Calculations on the reaction Ni(C₂H₄)(CO)₂(g) → Ni(CO)₂(g) + C₂H₄(g) with ωB97M-V//ωB97X-D3(BJ) (remark: not checked against measurements) yield a bond dissociation energy at 0 K of 1.36 eV.
With r2SCAN-D4//ωB97X-D3(BJ), we obtain for the gas-phase dissociation PEt → P + C2H5 (remark: not checked against measurements) a bond dissociation energy at 0 K of 2.52 eV.
Calculations on the gas-phase bond fission of InF₂Cl yielding InFCl + F with PBE0-D3(BJ)//ωB97X-D3(BJ) (remark: not checked against measurements) yield a bond dissociation energy at 0 K of 4.25 eV.
Calculations on the gas-phase dissociation GeCl2(OMe2) → GeCl(OMe2) + Cl with ωB97M-V//ωB97X-D3(BJ) (remark: not checked against measurements) yield a bond dissociation energy at 0 K of 4.16 eV.